First-principles data

LDA run on silicon ditelluride (C2/c, monoclinic) finished: cell volume per atom = 33 Å³/atom
SCAN run on silver vanadium telluride Ag3VTe4 (P-43m, cubic) (remark: doubtful: it includes the strain energy of another functional's geometry) finished: ΔEf = -0.2 eV/atom